Computed values

Formula  Case  Theory  Remark  Result
short-circuited NiSi₂(111)/Al₀.₇₅Y₀.₂₅N(0001)/NiSi₂(111) capacitor with a wurtzite film and Si-terminated electrodes  8 cation planes thick, ordered alloy with zigzag chains of the rarer cation, fluorite-type NiSi2 strained to fit the film, abrupt single-domain model, planes counted from the interface that the polarization points away from  r²SCAN+rVV10  not checked against measurements  density of states at the Fermi level in cation plane 1 0.0082 per eV per cation; density of states at the Fermi level in cation plane 2 0.0035 per eV per cation; density of states at the Fermi level in cation plane 3 0.00028 per eV per cation; density of states at the Fermi level in cation plane 4 9e-05 per eV per cation; density of states at the Fermi level in cation plane 5 4.3e-05 per eV per cation; density of states at the Fermi level in cation plane 6 0.00027 per eV per cation
a shorted capacitor of polar (Pca21) Hf0.5Zr0.5O2 (001) between Ta-ended TaN(111) electrodes  8 cation planes thick, ordered alloy, rock-salt TaN strained to fit the film, abrupt single-domain model, polarization counted from cubic fluorite, polarized from bottom to top, with one O vacancy in the outermost layer at the bottom interface, one per 79 Å², neutral cell, planes counted from the interface that the polarization points away from  r²SCAN+rVV10  not checked against measurements; an electrode reconstructed  density of states at the Fermi level in cation plane 1 0.18 per eV per cation; density of states at the Fermi level in cation plane 2 0.0063 per eV per cation; density of states at the Fermi level in cation plane 3 0.00073 per eV per cation; density of states at the Fermi level in cation plane 4 8.1e-05 per eV per cation; density of states at the Fermi level in cation plane 5 6.2e-05 per eV per cation; density of states at the Fermi level in cation plane 6 0.00078 per eV per cation
wurtzite-structured GaN(0001) thin film with boron-terminated ZrB₂(0001) top and bottom electrodes shorted together  8 cation layers thick, AlB₂-type ZrB₂ strained to match the film, single domain with abrupt interfaces, layers numbered along the polarization direction  r²SCAN+rVV10  not checked against measurements  density of states at the Fermi level in cation plane 1 0.0098 per eV per cation; density of states at the Fermi level in cation plane 2 0.00067 per eV per cation; density of states at the Fermi level in cation plane 3 5.7e-05 per eV per cation; density of states at the Fermi level in cation plane 4 9.6e-06 per eV per cation; density of states at the Fermi level in cation plane 5 4.4e-05 per eV per cation; density of states at the Fermi level in cation plane 6 0.00029 per eV per cation
(001)-oriented polar orthorhombic ZrO₂ (space group Pca2_1) between short-circuited zirconium-terminated ZrN(111) electrodes  t = 8 cation layers, B1 ZrN strain-matched to the film, abrupt monodomain model, P = 0 for cubic fluorite, P pointing from the first layer to the last  r²SCAN+rVV10  not checked against measurements; the electrode is strained by up to 6.2%  density of states at the Fermi level in cation plane 1 0.11 per eV per cation; density of states at the Fermi level in cation plane 2 0.013 per eV per cation; density of states at the Fermi level in cation plane 3 0.0022 per eV per cation; density of states at the Fermi level in cation plane 4 0.0041 per eV per cation; density of states at the Fermi level in cation plane 5 0.019 per eV per cation; density of states at the Fermi level in cation plane 6 0.20 per eV per cation
ferroelectric Pca2_1 Hf₀.₅Zr₀.₅O₂(001) film sandwiched between W(110) electrodes under short-circuit conditions  8 cation planes thick, ordered alloy, bcc W strained to fit the film, single domain, polarization counted from cubic fluorite, with Si in place of all the outermost cations at its top interface, polarized away from the top interface, planes counted from the interface that the polarization points away from  r²SCAN+rVV10  not checked against measurements; an interface reacted  density of states at the Fermi level in cation plane 1 0.020 per eV per cation; density of states at the Fermi level in cation plane 2 0.0033 per eV per cation; density of states at the Fermi level in cation plane 3 0.00030 per eV per cation; density of states at the Fermi level in cation plane 4 1.7e-05 per eV per cation; density of states at the Fermi level in cation plane 5 4.7e-05 per eV per cation; density of states at the Fermi level in cation plane 6 0.00059 per eV per cation
wurtzite-structured Al₀.₆₇Sc₀.₃₃N(0001) thin film with boron-terminated ZrB₂(0001) top and bottom electrodes shorted together  8 cation planes thick, ordered alloy with zigzag chains of the rarer cation, AlB2-type ZrB2 strained to fit the film, abrupt single-domain model, planes counted from the interface that the polarization points away from  r²SCAN+rVV10  not checked against measurements  density of states at the Fermi level in cation plane 1 0.0099 per eV per cation; density of states at the Fermi level in cation plane 2 0.00039 per eV per cation; density of states at the Fermi level in cation plane 3 3.8e-05 per eV per cation; density of states at the Fermi level in cation plane 4 1.4e-05 per eV per cation; density of states at the Fermi level in cation plane 5 6.9e-05 per eV per cation; density of states at the Fermi level in cation plane 6 0.00043 per eV per cation
wurtzite-phase GaN(0001) layer between two tungsten (110) contacts held at the same potential  8 cation planes thick, bcc W strained to fit the film, single domain, planes counted from the interface that the polarization points away from  r²SCAN+rVV10  not checked against measurements; an interface reacted  density of states at the Fermi level in cation plane 1 0.053 per eV per cation; density of states at the Fermi level in cation plane 2 0.0036 per eV per cation; density of states at the Fermi level in cation plane 3 0.00060 per eV per cation; density of states at the Fermi level in cation plane 4 0.00026 per eV per cation; density of states at the Fermi level in cation plane 5 0.00072 per eV per cation; density of states at the Fermi level in cation plane 6 0.0033 per eV per cation
wurtzite-phase Al₀.₆₇Sc₀.₃₃N(0001) layer between two iridium (110) contacts held at the same potential  abrupt-interface single-domain slab with 8 cation planes, minority cations forming ordered zigzag chains, film lattice imposed in plane on fcc Ir, polarization directed toward higher plane numbers  r²SCAN+rVV10  not checked against measurements  density of states at the Fermi level in cation plane 1 0.042 per eV per cation; density of states at the Fermi level in cation plane 2 0.0051 per eV per cation; density of states at the Fermi level in cation plane 3 0.00047 per eV per cation; density of states at the Fermi level in cation plane 4 0.00014 per eV per cation; density of states at the Fermi level in cation plane 5 0.00027 per eV per cation; density of states at the Fermi level in cation plane 6 0.0013 per eV per cation
short-circuited CoAl(001)/Al₀.₆₇Sc₀.₃₃N(0001)/CoAl(001) capacitor with a wurtzite film and Al-terminated electrodes  8 cation planes thick, ordered alloy with zigzag chains of the rarer cation, CsCl-type CoAl strained to fit the film, abrupt single-domain model, planes counted from the interface that the polarization points away from  r²SCAN+rVV10  not checked against measurements  density of states at the Fermi level in cation plane 1 0.013 per eV per cation; density of states at the Fermi level in cation plane 2 0.0012 per eV per cation; density of states at the Fermi level in cation plane 3 0.00023 per eV per cation; density of states at the Fermi level in cation plane 4 5.5e-05 per eV per cation; density of states at the Fermi level in cation plane 5 0.00025 per eV per cation; density of states at the Fermi level in cation plane 6 0.0013 per eV per cation
wurtzite-phase Al₀.₆₇Sc₀.₃₃N(0001) layer between two platinum (111) contacts held at the same potential  8 cation planes thick, ordered alloy with zigzag chains of the rarer cation, at -2% biaxial strain, fcc Pt strained to fit the film, abrupt single-domain model, planes counted from the interface that the polarization points away from  r²SCAN+rVV10  not checked against measurements  density of states at the Fermi level in cation plane 1 0.019 per eV per cation; density of states at the Fermi level in cation plane 2 0.0019 per eV per cation; density of states at the Fermi level in cation plane 3 0.00023 per eV per cation; density of states at the Fermi level in cation plane 4 4.6e-05 per eV per cation; density of states at the Fermi level in cation plane 5 0.00016 per eV per cation; density of states at the Fermi level in cation plane 6 0.00043 per eV per cation
short-circuited TiN(111)/Al₀.₆₇Sc₀.₃₃N(0001)/TiN(111) capacitor with a wurtzite film and Ti-terminated electrodes  8 cation planes thick, ordered alloy with zigzag chains of the rarer cation, rock-salt TiN strained to fit the film, abrupt single-domain model, with 2/3 N added for each outermost cation at its top interface, polarized toward the top interface, planes counted from the interface that the polarization points away from  r²SCAN+rVV10  not checked against measurements; the electrode is strained by up to 5.6%  density of states at the Fermi level in cation plane 1 0.070 per eV per cation; density of states at the Fermi level in cation plane 2 0.0076 per eV per cation; density of states at the Fermi level in cation plane 3 0.00087 per eV per cation; density of states at the Fermi level in cation plane 4 9.6e-05 per eV per cation; density of states at the Fermi level in cation plane 5 9.7e-05 per eV per cation; density of states at the Fermi level in cation plane 6 0.00033 per eV per cation
a shorted capacitor of polar (Pca21) Hf0.5Zr0.5O2 (001) between NbN(110) electrodes  8 cation planes thick, ordered alloy, rock-salt NbN strained to fit the film, abrupt single-domain model, polarization counted from cubic fluorite, planes counted from the interface that the polarization points away from  r²SCAN+rVV10  not checked against measurements  density of states at the Fermi level in cation plane 1 0.059 per eV per cation; density of states at the Fermi level in cation plane 2 0.0030 per eV per cation; density of states at the Fermi level in cation plane 3 0.00026 per eV per cation; density of states at the Fermi level in cation plane 4 3.3e-05 per eV per cation; density of states at the Fermi level in cation plane 5 0.00011 per eV per cation; density of states at the Fermi level in cation plane 6 0.0013 per eV per cation
MFM capacitor at 0 V (ferroelectric: Pca21 ZrO₂ (111), both electrodes: Ni (111))  6 cation planes thick, fcc Ni strained to fit the film, abrupt single-domain model, polarization counted from cubic fluorite, planes counted from the interface that the polarization points away from  r²SCAN+rVV10  not checked against measurements  density of states at the Fermi level in cation plane 1 0.037 per eV per cation; density of states at the Fermi level in cation plane 2 0.0023 per eV per cation; density of states at the Fermi level in cation plane 3 0.00016 per eV per cation; density of states at the Fermi level in cation plane 4 0.00018 per eV per cation; density of states at the Fermi level in cation plane 5 0.0030 per eV per cation; density of states at the Fermi level in cation plane 6 0.063 per eV per cation
wurtzite AlN(0001) slab between two CoSi₂(110) contacts held at equal potential  8 cation planes thick, fluorite-type CoSi2 strained to fit the film, abrupt single-domain model, planes counted from the interface that the polarization points away from  r²SCAN+rVV10  not checked against measurements  density of states at the Fermi level in cation plane 1 0.0037 per eV per cation; density of states at the Fermi level in cation plane 2 0.00039 per eV per cation; density of states at the Fermi level in cation plane 3 4.1e-05 per eV per cation; density of states at the Fermi level in cation plane 4 9.2e-06 per eV per cation; density of states at the Fermi level in cation plane 5 5e-05 per eV per cation; density of states at the Fermi level in cation plane 6 0.00038 per eV per cation
short-circuited TiN(111)/Ga₀.₆₇Sc₀.₃₃N(0001)/TiN(111) capacitor with a wurtzite film and Ti-terminated electrodes  8 cation planes thick, ordered alloy with zigzag chains of the rarer cation, rock-salt TiN strained to fit the film, single domain, planes counted from the interface that the polarization points away from  r²SCAN+rVV10  not checked against measurements; an interface reacted  density of states at the Fermi level in cation plane 1 0.086 per eV per cation; density of states at the Fermi level in cation plane 2 0.014 per eV per cation; density of states at the Fermi level in cation plane 3 0.0015 per eV per cation; density of states at the Fermi level in cation plane 4 0.00050 per eV per cation; density of states at the Fermi level in cation plane 5 0.0017 per eV per cation; density of states at the Fermi level in cation plane 6 0.018 per eV per cation
shorted capacitor of wurtzite Al0.67Sc0.33N (0001) on Pt(111) and under Ti-ended TiN(111)  8 cation planes thick, ordered alloy with zigzag chains of the rarer cation, fcc Pt and rock-salt TiN strained to fit the film, abrupt single-domain model, polarized away from the top interface, planes counted from the interface that the polarization points away from  r²SCAN+rVV10  not checked against measurements; the top electrode is strained by up to 5.6%  density of states at the Fermi level in cation plane 1 0.068 per eV per cation; density of states at the Fermi level in cation plane 2 0.0070 per eV per cation; density of states at the Fermi level in cation plane 3 0.00078 per eV per cation; density of states at the Fermi level in cation plane 4 9.7e-05 per eV per cation; density of states at the Fermi level in cation plane 5 0.00025 per eV per cation; density of states at the Fermi level in cation plane 6 0.00065 per eV per cation
tetragonal P4mm BaTiO₃(001) ferroelectric capacitor with Pd(001) electrodes under short-circuit boundary conditions  16 cation planes thick, ending in TiO2 below and BaO above, fcc Pd strained to fit the film, abrupt single-domain model, polarized toward the top interface, reached by spontaneous reversal from the opposite polarity, planes counted from the interface that the polarization points away from  r²SCAN+rVV10  not checked against measurements  density of states at the Fermi level in cation plane 1 0.097 per eV per cation; density of states at the Fermi level in cation plane 2 0.010 per eV per cation; density of states at the Fermi level in cation plane 3 0.0055 per eV per cation; density of states at the Fermi level in cation plane 4 0.00022 per eV per cation; density of states at the Fermi level in cation plane 5 0.00018 per eV per cation; density of states at the Fermi level in cation plane 6 3.7e-06 per eV per cation
ferroelectric Pca2_1 Hf₀.₅Zr₀.₅O₂(001) film sandwiched between Al(110) electrodes under short-circuit conditions  cation-ordered monodomain film of 8 cation layers, fcc Al electrodes strained to the film lattice, sharp interfaces, P relative to cubic fluorite, layer index increasing along P  r²SCAN+rVV10  not checked against measurements; the electrode is strained by up to 6.9%; an electrode reconstructed  density of states at the Fermi level in cation plane 1 0.11 per eV per cation; density of states at the Fermi level in cation plane 2 0.0073 per eV per cation; density of states at the Fermi level in cation plane 3 0.00058 per eV per cation; density of states at the Fermi level in cation plane 4 6.1e-05 per eV per cation; density of states at the Fermi level in cation plane 5 0.00012 per eV per cation; density of states at the Fermi level in cation plane 6 0.0020 per eV per cation
wurtzite-structured Al₀.₇₅Sc₀.₂₅N(0001) thin film with cobalt (0001) top and bottom electrodes shorted together  8 cation planes thick, ordered alloy with zigzag chains of the rarer cation, hcp Co strained to fit the film, abrupt single-domain model, planes counted from the interface that the polarization points away from  r²SCAN+rVV10  not checked against measurements; an electrode reconstructed  density of states at the Fermi level in cation plane 1 0.016 per eV per cation; density of states at the Fermi level in cation plane 2 0.0020 per eV per cation; density of states at the Fermi level in cation plane 3 0.00019 per eV per cation; density of states at the Fermi level in cation plane 4 3.5e-05 per eV per cation; density of states at the Fermi level in cation plane 5 9.8e-05 per eV per cation; density of states at the Fermi level in cation plane 6 0.00057 per eV per cation
shorted Hf₀.₅Zr₀.₅O₂ FeCAP (Pca21 phase, (001) orientation) with RuAl(110) on both sides  4 cation planes thick, ordered alloy, CsCl-type RuAl strained to fit the film, abrupt single-domain model, polarization counted from cubic fluorite, planes counted from the interface that the polarization points away from  r²SCAN+rVV10  not checked against measurements  density of states at the Fermi level in cation plane 1 0.062 per eV per cation; density of states at the Fermi level in cation plane 2 0.0036 per eV per cation; density of states at the Fermi level in cation plane 3 0.0047 per eV per cation; density of states at the Fermi level in cation plane 4 0.091 per eV per cation
(001)-oriented polar orthorhombic ZrO₂ (space group Pca2_1) between short-circuited oxygen-terminated IrO₂(100) electrodes  8 cation planes thick, rutile IrO2 strained to fit the film, single domain, polarization counted from cubic fluorite, polarity named as it started, planes counted from the interface that the polarization points away from  r²SCAN+rVV10  not checked against measurements; the film didn't stay uniform, so its phase and any polarization are only the starting ones; an electrode reconstructed; an interface reacted  density of states at the Fermi level in cation plane 1 0.033 per eV per cation; density of states at the Fermi level in cation plane 2 0.0023 per eV per cation; density of states at the Fermi level in cation plane 3 0.00019 per eV per cation; density of states at the Fermi level in cation plane 4 1.6e-05 per eV per cation; density of states at the Fermi level in cation plane 5 1.4e-05 per eV per cation; density of states at the Fermi level in cation plane 6 0.00014 per eV per cation
a shorted capacitor of polar (Pca21) Hf0.5Zr0.5O2 (111) between Ru(0001) electrodes  6 cation planes thick, ordered alloy, hcp Ru strained to fit the film, abrupt single-domain model, polarization counted from cubic fluorite, polarized from bottom to top, with one O vacancy just under cation plane 3 from the bottom (by its place in the cubic fluorite), on a site that is threefold in the bulk, one per 45 Å², neutral cell, planes counted from the interface that the polarization points away from  r²SCAN+rVV10  not checked against measurements  density of states at the Fermi level in cation plane 1 0.084 per eV per cation; density of states at the Fermi level in cation plane 2 0.0082 per eV per cation; density of states at the Fermi level in cation plane 3 0.0016 per eV per cation; density of states at the Fermi level in cation plane 4 0.00059 per eV per cation; density of states at the Fermi level in cation plane 5 0.0077 per eV per cation; density of states at the Fermi level in cation plane 6 0.14 per eV per cation
ferroelectric Pca2_1 ZrO₂(001) film sandwiched between W(110) electrodes under short-circuit conditions  4 cation planes thick, bcc W strained to fit the film, abrupt single-domain model, polarization counted from cubic fluorite, planes counted from the interface that the polarization points away from  r²SCAN+rVV10  not checked against measurements  density of states at the Fermi level in cation plane 1 0.087 per eV per cation; density of states at the Fermi level in cation plane 2 0.0060 per eV per cation; density of states at the Fermi level in cation plane 3 0.0083 per eV per cation; density of states at the Fermi level in cation plane 4 0.19 per eV per cation
a shorted capacitor of polar (Pca21) HfO2 (001) between N-ended WN(0001) electrodes  8 cation planes thick, NiAs-type WN strained to fit the film, abrupt single-domain model, polarization counted from cubic fluorite, planes counted from the interface that the polarization points away from  r²SCAN+rVV10  not checked against measurements; the electrode is strained by up to 6.7%; an electrode reconstructed  density of states at the Fermi level in cation plane 1 0.016 per eV per cation; density of states at the Fermi level in cation plane 2 0.00076 per eV per cation; density of states at the Fermi level in cation plane 3 4.2e-05 per eV per cation; density of states at the Fermi level in cation plane 4 3.7e-06 per eV per cation; density of states at the Fermi level in cation plane 5 7e-06 per eV per cation; density of states at the Fermi level in cation plane 6 8.3e-05 per eV per cation